formula; space group; case; theory; remark; result
Ti₃Ru; Fm3̄m, no. 225; P = 10 GPa; r²SCAN+SOC; -; "D(E) averaged from about 0.2 eV below to about 0.2 eV above E_F 0.751 states/eV per atom; max. atomic spin moment m_s 1.217 μ_B; highest atom-resolved orbital moment m_L in absolute value 0.020 μ_B"
TiRuNi3In3; Amm2; -; LDA; -; D(E) averaged from about 0.2 eV below to about 0.2 eV above E_F 0.695 states/eV per atom
Sn₂PtTe₆; P3̄m1, no. 164; -; rev-vdW-DF2; -; "D(E) averaged from about 0.2 eV below to about 0.2 eV above E_F 0.535 states/eV per atom; Voigt–Reuss–Hill shear modulus 14.43 GPa; isotropic Young's modulus in the Voigt–Reuss–Hill (VRH) scheme 39.60 GPa; c11 88.28 GPa; c12 35.82 GPa; c13 40.12 GPa"
Lu₂InGa; P4/mmm, no. 123; -; TM; doubtful; "D(E) averaged from about 0.2 eV below to about 0.2 eV above E_F 0.565 states/eV per atom; mean Fermi velocity ⟨v_F⟩ 4.588 10⁵ m/s"
V₅Se₄; I4/m, no. 87; -; r2SCAN; -; D(E) averaged from about 0.2 eV below to about 0.2 eV above E_F 0.700 states/eV per atom
NiAs-type AlP; P63/mmc; -; MS2; -; D(E) averaged from about 0.2 eV below to about 0.2 eV above E_F 0.124 states/eV per atom
Ga₃BN₃As; Cm, no. 8; P = 9 GPa; HSE06; -; D(E) averaged from about 0.2 eV below to about 0.2 eV above E_F 0.075 states/eV per atom
Hf4Fe3Rh; P4/mmm; -; r2SCAN; -; "D(E) averaged from about 0.2 eV below to about 0.2 eV above E_F 0.514 states/eV per atom; Voigt–Reuss–Hill shear modulus 71.69 GPa; isotropic Young's modulus in the Voigt–Reuss–Hill (VRH) scheme 187.6 GPa; c11 268.4 GPa; c12 107.0 GPa; c13 114.5 GPa"
Lu2ZrTaN4; P2/m; -; r2SCAN; -; D(E) averaged from about 0.2 eV below to about 0.2 eV above E_F 0.280 states/eV per atom
AlAgF₆; R3̄, no. 148; -; r²SCAN+D3(BJ); doubtful: the average over energy may be far from the value at the Fermi level itself, and can even change the other way; D(E) averaged from about 0.2 eV below to about 0.2 eV above E_F 1.315 states/eV per atom
Zr₂AuNiCu₂In₂; P4̄m2, no. 115; -; PBEsol; -; "D(E) averaged from about 0.2 eV below to about 0.2 eV above E_F 0.234 states/eV per atom; Voigt–Reuss–Hill shear modulus 50.63 GPa; isotropic Young's modulus in the Voigt–Reuss–Hill (VRH) scheme 135.8 GPa; c11 226.4 GPa; c12 72.45 GPa; c13 127.7 GPa"
Ir8Ni; I4/mmm; +2% biaxial strain in the (110) plane; PBEsol; -; "D(E) averaged from about 0.2 eV below to about 0.2 eV above E_F 1.137 states/eV per atom; E_strained − E_unstrained 19.49 meV atom⁻¹; average in-plane stress (tensile positive) 10.95 GPa"
MgSc₄Co₅; P4/mmm, no. 123; -; r2SCAN; -; D(E) averaged from about 0.2 eV below to about 0.2 eV above E_F 0.377 states/eV per atom
TiAgAl₃; P3m1, no. 156; -; LDA; -; D(E) averaged from about 0.2 eV below to about 0.2 eV above E_F 0.650 states/eV per atom
1T-niobium(IV) sulfide; -; -; r²SCAN+rVV10; -; "D(E) averaged from about 0.2 eV below to about 0.2 eV above E_F 0.596 states/eV per atom; mean Fermi velocity ⟨v_F⟩ 4.550 10⁵ m/s"
Pt₂Au₃; R3̄m, no. 166; -; SCAN; -; D(E) averaged from about 0.2 eV below to about 0.2 eV above E_F 0.444 states/eV per atom